{"formula": "3C-SiC", "case": "Si self-interstitial (Si(i)), 3C polytype, charge +2, spin 1, about C3v symmetry, nucleus: Si with 4 C at 1.82 to 2.01 Å and 1 Si at 2.38 Å, 2.38 Å from the atom with the most spin, mean of 3 alike", "xc": "PBEsol on HSE06 geometries", "remark": "the ground state is unsure; the cell is far too small for this state; the isotropic part lacks core polarization", "²⁹Si Fermi contact term [MHz]": -2.24, "axial spin-dipolar term b of the ²⁹Si A-tensor (A∥ = a_iso + 2b) [MHz]": -0.57}
{"formula": "a single Au adatom at a close-packed step of Pt(100)", "xc": "transition-state theory on r²SCAN+rVV10", "remark": "this method missed its lab check on barriers; the program warned about an electronic state", "terrace diffusion hop rate per path at 25 °C [s⁻¹]": 24, "terrace diffusion hop rate per path at 100 °C [s⁻¹]": 3700, "terrace diffusion hop rate per path at 250 °C [s⁻¹]": 1.2e+06, "terrace diffusion hop rate per path at 400 °C [s⁻¹]": 2.9e+07}
{"formula": "W", "sg": "Im-3m", "case": "ordered substitutional alloy with Zn occupying 1/16 of the W sites, W15Zn (Pm-3m), neutral cell", "xc": "r²SCAN", "average cell edge a reduced to the host unit cell [Å]": 3.160}
{"formula": "GaN", "case": "Fe-vacancy pair (FeGa–VN), lowest formation energy configuration for each q", "xc": "r²SCAN", "remark": "not checked against measurements", "algebraically smallest eigenvalue of Pij, the elastic dipole tensor, in the +1 charge state with EF at the valence-band edge (positive if the crystal expands) [eV]": -3.1, "median eigenvalue of Pij for q = +1 and EF = Ev (positive = lattice expansion) [eV]": -0.1, "largest principal elastic dipole component, q = +1, Fermi level referenced to and set at the VBM (positive sign for lattice dilation) [eV]": 0.6}
{"formula": "SiCl2N(C(CH3)(NCH(CH3)2))(CH(CH3)2)(a) → iPr-amd(a) + SiCl2(a) over NiSi(010) (Ni/Si-terminated, axes b < a < c)", "case": "iPr-amd: N,N'-diisopropylacetamidinate", "xc": "RPBE//rev-vdW-DF2", "remark": "not checked against measurements; may include a sideways shift of the top layer, which this method favours", "surface reaction energy ΔE, each adsorbate in its own cell [eV]": -1.36}
{"formula": "Si-terminated bare CoSi2(111) surface (outermost trilayer Si-Co-Si)", "case": "C atom (bonded to 3 H and C; one of 3 alike) of intact adsorbed tBuNH2, at a coverage of 0.91/nm²", "xc": "r²SCAN ΔSCF on r²SCAN+rVV10 geometries", "remark": "not checked against measurements; the hole is probably overscreened in this small cell", "core-level C 1s binding-energy shift (relative to C bonded to 3 H and C in gaseous tBuNH2, after adding the adsorbate-free surface's work function) [eV]": -0.09}
{"formula": "Rh(111)-supported Pd5 cluster", "case": "most stable three-dimensional or standing geometry", "xc": "PBEsol", "minimum Pd–Pd distance within the cluster [Å]": 2.60, "shortest bond length to surface Rh [Å]": 2.55, "cluster charge by Bader (QTAIM) partitioning [e]": -0.15, "net Hirshfeld spin moment of the cluster [Bohr magnetons]": 0.0, "E_adh (vs. isolated cluster at its as-adsorbed geometry, positive if bound) [eV]": 9.84}
{"formula": "amorphous SiO2 with 4.1 OH per nm²", "case": "band of the skeletal bend at Si bonded to C and three O (mixed with the symmetric Si-O stretch of O bonded to two Si; the higher in wavenumber of 2 such; one mode per cell) at the reacting site after the step O-H* + SiPh(OMe)3 → O-SiPh(OMe)2* + MeOH, 1.5 nm² cell", "xc": "PBEsol", "remark": "not checked against measurements; one small patch, and a learned potential made the glass; the product may have lower forms; less sure, as it couples to atoms that were held; rough, from few k-points", "integrated IR absorption intensity per cell, summed over both in-plane polarisations [km/mol]": 320}
{"formula": "rearranged form of bare monoclinic HfO2(001), then modified (added HCl: 5.7 per nm²)", "case": "recoil ejection of HfCl from the surface, 15.44 eV recoil of HfCl as a whole along the outward surface normal, 5 Hf-O and 1 Hf-Cl bonds to the surface, Hf 2.21 Å below the highest atom, 1.06 nm² cell, 0 K, single trajectory, departing fragment = kicked atoms plus any ligands still attached, minus any atoms that broke away", "xc": "r²SCAN molecular dynamics", "remark": "may be off, as the trajectory didn't conserve energy well", "Δz of the departing fragment at 162.95 fs [Å]": 3.50, "Δz of the departing fragment at 220.01 fs [Å]": 4.00, "Δz of the departing fragment at 279.72 fs [Å]": 4.51, "Δz of the departing fragment at 339.57 fs [Å]": 5.01}
{"formula": "Ti", "sg": "P6_3/mmc", "case": "Ni interstitial migration", "xc": "RPBE on r²SCAN geometries", "remark": "the same calculation in r2SCAN missed its lab check", "energy of the highest transition state relative to the substitutional impurity [eV]": 1.40}
{"formula": "monoclinic ZrO2", "case": "substitutional C impurity at the O site (CO), oxygen site having 4 zirconium neighbours, mean distance 2.21 Å, excess of spin-up over spin-down worth 1 μB at charge +1 and 0 μB at charge 0, charge +1 relaxed to a metastable form", "xc": "DD-r²SCAN", "remark": "one charge is never the lowest (negative U); such values missed their lab check", "full width at half maximum of the emission band at 0 K for electron capture at charge +1 [eV]": 0.52}
{"formula": "clean GaAs(110)", "case": "reaction Ti(NMe2)4 → Ti(NMe2)3* + NMe2* (dissociative adsorption), 1.35 nm² surface cell", "xc": "r²SCAN+rVV10", "remark": "this method missed its lab check on barriers; a higher saddle may lie on the way; the saddle covers only a later part of the step; the saddle covers only part of the step; the saddle may be that of another motion", "ΔE‡_rev [eV]": 0.47}
{"formula": "stibnite Sb2S3", "sg": "Pnma", "case": "Ir on Sb's site, on the 4c site with 5 S neighbours at a mean 2.70 Å", "xc": "r²SCAN+rVV10", "remark": "this charge state isn't settled", "r_min(Ir–S), charge state q = -4 [Å]": 2.35, "displacement of Ir from the lattice site in charge state -4 [Å]": 0.42}
{"formula": "Ti2AlC", "sg": "P6_3/mmc", "case": "Ge interstitial migration", "xc": "r²SCAN", "m_Ge at the TS [Bohr magnetons]": 0, "defect relaxation volume in the saddle-point configuration [Å3]": 9.8, "minimum Ge-Al distance at the transition state [Å]": 2.36, "minimum Ge-Ti distance at the transition state [Å]": 2.61}
{"formula": "TiN(111) with Ti termination, clean", "case": "etch step ClF3(g) → Cl (on 3 Ti) + 3 F (each on 3 Ti) (ClF3 breaking its Cl-F bond), 0.93 nm² surface cell", "xc": "RPBE//r²SCAN+rVV10", "remark": "not checked against measurements; its electronic state is in doubt; r2SCAN+rVV10's magnetism here may be an artefact", "reaction energy relative to the separated reactants [eV]": -15.87}
{"formula": "adsorbate-free Cu(111)", "case": "Cl atom (bonded to W, and to 2 Cu of the surface; one of 2 alike) of intact adsorbed WCl5, at a coverage of 1.14/nm²", "xc": "PBEsol ΔSCF on r²SCAN+rVV10 geometries", "remark": "its lab check passed, but had no case like this; may be in another magnetic state", "Cl 2p3/2 binding energy (referenced to the Fermi level, calibrated to one measured line) [eV]": 198.42}
{"formula": "gaseous RuH4", "case": "name: ruthenium tetrahydride", "xc": "binary-encounter-Bethe (BEB) theory on G0W0 levels//ωB97X-D3(BJ)", "remark": "not checked against measurements", "total ionisation cross section σ_ion for 10 eV electrons [Å²]": 0.276, "total ionisation cross section σ_ion for 12 eV electrons [Å²]": 0.881, "total ionisation cross section σ_ion for 15 eV electrons [Å²]": 2.45, "total ionisation cross section σ_ion for 20 eV electrons [Å²]": 4.64, "total ionisation cross section σ_ion for 30 eV electrons [Å²]": 7.15, "total ionisation cross section σ_ion for 50 eV electrons [Å²]": 8.78}
{"formula": "Si(111), with one F on each top Si atom", "case": "Al atom (in C2H6AlCl; bonded to 2 C and Cl, and to F of the surface) of reacted AlMe2Cl (turned into C2H6AlClF (with F from the slab, on Si)), coverage 0.87 per nm²", "xc": "r²SCAN+rVV10", "remark": "an idealized termination; other products may be lower", "bond length d(Al-C) [Å]": 1.93, "bond length d(Al-Cl) [Å]": 2.54, "bond length between adsorbate Al and surface F [Å]": 1.72, "height z (z = 0 at the top heavy atom of the adsorbate-free surface) [Å]": 1.6}
{"formula": "Mo replacing Ti at the Si-terminated 3C-SiC(111)/C54 TiSi2(001) coincidence interface", "case": "a single solute atom per 0.59 nm², 3:7 in-plane cell ratio, misoriented by 10.7°, SiC strained 1.6%/1%, shortest axis taken as a and longest as c", "xc": "r²SCAN", "remark": "this method missed its lab check; an idealized interface, with no sites tried inside the SiC", "Rice-Wang embrittlement energy per solute atom, signed negative for embrittlers and positive for cohesion enhancers, solute ending up on the TiSi2 fracture surface [eV]": 0.11, "change in interfacial work of separation ΔW_sep per area, solute on the TiSi2 side after fracture [J m⁻²]": 0.03}
{"formula": "amorphous InGaO_x (In/Ga = 1/5)", "case": "In atom (neighbours O at 2.15, 2.16, 2.16 and 2.23 Å; H at 1.68 Å; nearest metal Ga at 2.87 Å; 1.68 Å from the defect) at an O vacancy holding one H (charge -1; as H on metal; the missing O was bonded to 1 In and 2 Ga; nearest metals Ga at 1.4 Å, Ga at 1.6 Å, In at 2.4 Å, Ga at 2.9 Å and Ga at 3.4 Å)", "xc": "LAK on r²SCAN geometries", "remark": "such values missed their lab check, which had only other elements; a learned potential made the glass; metals trap two of the electrons, and in HSE06 such forms are almost never as stable as charge +1", "nuclear quadrupole interaction constant C_Q(¹¹⁵In) [MHz]": -379, "asymmetry ηQ of the quadrupole coupling tensor": 0.28}
{"formula": "Ni2Si", "sg": "Pnma", "case": "Mo interstitial migration, short axis b, intermediate axis a, long axis c", "xc": "r²SCAN", "remark": "not checked against measurements; the whole cell distorts, so it may depend on the cell's size", "migration barrier Em (∥ [010]) [eV]": 2.04, "activation energy for migration in three dimensions [eV]": 2.36, "dissolution energy of Mo at the rate-limiting saddle point (reference: bulk molybdenum) [eV]": 5.93}
{"formula": "adsorbate-free Mo(110)", "case": "band of the antisymmetric deformation of CH3 bonded to Mo and Si (the higher in wavenumber of 2 such; 2 modes per cell) at the reacting site before the step F* + SiMe3* → SiMe3F (earlier: SiMe3F dissociates at its bond to F), cell area 1.1 nm²", "xc": "r²SCAN+rVV10", "remark": "such values missed their lab check in r2SCAN+rVV10", "ν̃_harm of the band's lowest-wavenumber component [cm^-1]": 1450, "harmonic vibrational frequency of the band's highest mode [cm^-1]": 1458}
{"formula": "breakdown of Co(CH2CHCH2)(CO)3 already adsorbed on cobalt (0001) into Co(CO)3* and CH2CHCH2*", "xc": "rev-vdW-DF2", "remark": "this method puts whole depositions too far uphill; a ligand is bound by another atom than usual", "surface reaction energy ΔE, each adsorbate in its own cell [eV]": -0.56}
{"formula": "the reaction SiH4* → SiH3* + H* on Ru(10-15) precovered with 5.9 Si per nm²", "case": "1.35 nm² cell", "xc": "harmonic transition-state theory on r²SCAN+rVV10//rev-vdW-DF2", "remark": "the same calculation in rev-vdW-DF2 missed its lab check on clean surfaces' barriers; it may split as it lands; no saddle was found on the path", "log10 kf(200 °C) in s⁻¹": 12.6, "log10 kf(300 °C) in s⁻¹": 12.7, "log10 kf(400 °C) in s⁻¹": 12.8}
{"formula": "Ir(100) + 6.8 I/nm² (adsorbed on the bare surface)", "case": "reaction I(g) → I(surface), 1.18 nm² surface cell", "xc": "rev-vdW-DF2//r²SCAN+rVV10", "remark": "r2SCAN+rVV10 missed its lab check", "avg. reaction energy, zero to current coverage [eV]": -2.99}
{"formula": "freestanding (101)-oriented monoclinic Hf0.5Zr0.5O2 (P21/c) thin film with a thickness of 8 cation layers", "case": "2 H2O adsorbed on each side of the slab per 41 Å² cell, alternating Hf and Zr cation planes", "xc": "r²SCAN+rVV10", "remark": "not checked against measurements", "total energy referenced to the bulk monoclinic (P21/c) crystal and isolated H2O molecules at T = 0 K [meV per cation]": 146.9}
{"formula": "amorphous GaZnO_x (Ga/Zn = 1/5)", "case": "O atom (bonded to 1 Ga and 2 Zn; 2.79 Å from the defect) at an O vacancy holding two H (charge +2; as one H on metal and a hydroxyl; the missing O was bonded to 1 Ga and 3 Zn; nearest metals Ga at 1.7 Å, Zn at 2.1 Å, Zn at 2.1 Å, Zn at 2.3 Å and Zn at 3.4 Å)", "xc": "r²SCAN", "remark": "not checked against measurements; a learned potential made the glass; without the cell's charged background, about 0.2 eV higher per unit of positive charge; with the core hole its sign may differ", "initial-state oxygen 1s core-electron binding energy minus its mean value in the film without defects [eV]": -0.06, "O 1s BE shift (initial state only, same atom, defective minus pristine) [eV]": 0.14}
{"formula": "As-terminated In0.5Ga0.5As(001) capped with Al2O3", "case": "added S atom (bonded to 1 Ga at 2.28 Å and 1 In at 2.46 Å with an angle of 110°; 1.0 Å into the In0.5Ga0.5As from the interface) at an As dangling bond (backed by one As, one Ga and one In) with S in place of the As (charge -2; 1.0 Å into the In0.5Ga0.5As from the interface) in a stack", "xc": "HSE06 ΔSCF", "remark": "atoms' shifts narrowly missed their lab check; one small model of the interface; the alloy is an ordered stand-in; includes a wider rearrangement of the stack", "S 2p3/2 BE referenced to the In0.5Ga0.5As VBM (calibrated to a single experimental peak) [eV]": 160.00}
{"formula": "an In vacancy near the interface of Al2O3 on In-terminated InP(001)", "case": "9.4 Å into the InP from interface 2, the lower cation-terminated (001) face of InP against Al2O3, at a site bonded to 4 P", "xc": "r²SCAN", "remark": "one site in one model; a metastable level in HSE06; the defect moves or rebonds away from this site; the same calculation in HSE06 missed its lab check", "energy of the +1/0 transition level relative to the valence-band edge of InP [eV]": 0.90, "energy of the -1/-2 transition level relative to the valence-band edge of InP [eV]": 0.53}
{"formula": "RhSi", "sg": "Pnma", "case": "disorder due to antisite defects, chemical long-range order 0.50 on a scale from 0 for random to 1 for ordered", "xc": "PBEsol", "remark": "the lattice partly rebuilt itself on relaxing; a cell changed shape, which a film might not allow; not fully relaxed", "typical nearest-neighbor distance d(Rh–Rh) [Å]": 2.77, "typical separation of Rh from its nearest Si neighbour [Å]": 2.34, "typical nearest-neighbor distance d(Si–Si) [Å]": 2.57}
{"formula": "amorphous GaZnO_x (Ga/Zn = 1/2)", "case": "Zn atom (bonded to 4 O; 3.33 Å from the defect) at an O vacancy (charge +2; the missing O was bonded to 3 Zn; nearest metals Zn at 2.1 Å, Zn at 2.7 Å, Zn at 2.7 Å, Ga at 3.2 Å and Zn at 3.3 Å)", "xc": "r²SCAN", "remark": "not checked against measurements; a learned potential made the glass; includes a lasting rearrangement of the glass; without the cell's charged background, about 0.2 eV higher per unit of positive charge; with the core hole its sign may differ", "initial-state zinc 1s core-electron binding energy minus its mean value in the film without defects [eV]": 0.08, "Zn 1s BE shift (initial state only, same atom, defective minus pristine) [eV]": 0.20}
{"formula": "clean InN (10-10)", "case": "reaction N2H4(g) → N2H3* + H* (dissociative adsorption; N2H3 goes to the In atom and H to the N atom) at two bonded surface atoms (bare In and bare N), 1.61 nm² surface cell", "xc": "transition-state theory on r²SCAN+rVV10", "remark": "this method missed its lab check on barriers", "log10(k/s⁻¹) from the adsorbed state at 400 °C": 9.0, "log10(k/s⁻¹) from the adsorbed state at 550 °C": 9.8, "log10(k/s⁻¹) from the adsorbed state at 700 °C": 10.4}